Computed values

InGaZnO4 in the amorphous state, H atom (neighbours Zn at 1.65 Å (which has 4 O), Zn at 2.11 Å (3 O), In at 2.25 Å (3 O); nearest O at 2.65 and 2.71 Å) at an O vacancy holding one H (charge 0; as H on metal; the missing O was bonded to 1 In and 3 Zn; nearest metals In at 1.6 Å, Zn at 2.2 Å, Zn at 2.3 Å, Zn at 3.0 Å and In at 3.2 Å) | LAK on r2SCAN geometries (remark: not checked against measurements; a learned potential made the glass; it may ionize in a larger cell; this form is never the stable one in HSE06) | isotropic ¹H hyperfine coupling: 141 MHz | principal ¹H hyperfine value (smallest in size): 133 MHz | principal ¹H hyperfine value (middle in size): 133 MHz | principal ¹H hyperfine value (largest in size): 157 MHz
a-GaZnO (Ga:Zn = 5:1), H atom (neighbours Ga at 1.75 Å (which has 4 O), Ga at 2.03 Å (3 O), Ga at 2.19 Å (3 O); nearest O at 2.33 and 2.64 Å) at an O vacancy holding one H (charge 0; as H on metal; the missing O was bonded to 3 Ga; nearest metals Ga at 1.3 Å, Ga at 1.7 Å, Ga at 2.8 Å, Ga at 3.3 Å and Ga at 3.5 Å) | HSE06 on r2SCAN geometries (remark: not checked against measurements; a learned potential made the glass; this form is never the stable one in HSE06) | isotropic ¹H hyperfine coupling: 161 MHz | principal ¹H hyperfine value (smallest in size): 149 MHz | principal ¹H hyperfine value (middle in size): 150 MHz | principal ¹H hyperfine value (largest in size): 183 MHz